DFT results

Within PBEsol on HSE06 geometries, N on O's site next to N on O's site in α-Al2O3 (space group R-3c) (charge +1, spin 1/2, about C1 symmetry, nucleus: Al with 5 O at 1.85 to 1.97 Å and 1 N at 2.04 Å, 2.04 Å from the atom with the most spin) is found to have a quadrupole coupling eQVzz/h of ²⁷Al of 2.84 MHz and a net spin on the atom (in its Voronoi cell) of 0.004 electrons. The N_Al defect in AlN (charge -1, spin 1/2, about Cs symmetry, nucleus: Al with 4 N at 1.89 to 1.90 Å, 5.89 Å from the atom with the most spin, mean of 2 alike) was studied in r2SCAN on HSE06 geometries, where its quadrupole coupling eQVzz/h of ²⁷Al equals 1.77 MHz and its net spin on the atom (in its Voronoi cell) equals 0.001 electrons. Within DD-PBE0 on HSE06 geometries, Al on Hf's site in monoclinic HfO2 (space group P21/c) (charge +1, spin 1, about C1 symmetry, nucleus: Al with 6 O at 1.84 to 2.10 Å, part of the defect, 2.1 Å from the atom with the most spin) (remark: a lower, rearranged state exists) is found to have a quadrupole coupling eQVzz/h of ²⁷Al of 6.29 MHz and a net spin on the atom (in its Voronoi cell) of -0.010 electrons. The Al_Si–Cr_i complex in Si (charge 0, spin 5/2, about C3v symmetry, nucleus: Al with 4 Si at 2.36 to 2.49 Å and 1 Cr at 2.51 Å, part of the defect, 2.51 Å from the atom with the most spin) was studied in r2SCAN on HSE06 geometries, where its quadrupole coupling eQVzz/h of ²⁷Al equals -12.0 MHz and its net spin on the atom (in its Voronoi cell) equals 0.090 electrons. Within HSE06 hybrid DFT, the Al_Si defect in α-quartz SiO2 (space group P3_221, No. 154) (charge +1, spin 1, about C2 symmetry, nucleus: Al with 4 O at 1.67 to 1.80 Å, part of the defect, 1.8 Å from the atom with the most spin) (remark: HSE06, which gave the structure, may spread the hole too far) is found to have a quadrupole coupling eQVzz/h of ²⁷Al of -15.7 MHz, a field-gradient asymmetry η of 0.32, a net spin on the atom (in its Voronoi cell) of -0.021 electrons, a net s spin on the atom (in its PAW sphere) of -0.006 electrons, a net p spin on the atom (in its PAW sphere) of -0.014 electrons and a net d spin on the atom (in its PAW sphere) of -0.004 electrons. The Al_Ga–O_i complex in InGaZnO4 (space group P2/m, No. 10) (Ga and Zn ordered in rows, charge +1, spin 1/2, about Cs symmetry, nucleus: Al with 5 O at 1.81 to 1.95 Å, part of the defect, 1.95 Å from the atom with the most spin) was studied in PBEsol on HSE06 geometries, where its quadrupole coupling eQVzz/h of ²⁷Al equals 0.84 MHz and its net spin on the atom (in its Voronoi cell) equals -0.001 electrons.